Calculated properties

formula; method; B–C bond distance (reacting bond, first reactant) [angstrom]; MBO(B–C) for the reacting bond in the first reactant; atomic charge of B in the first reactant from Hirshfeld population analysis [e]
B(CH3)3 + SiCl2 → CH3B(CH3)SiCl2CH3 (insertion, gas phase); ωB97X-D3(BJ); 1.58; 1.19; 0.20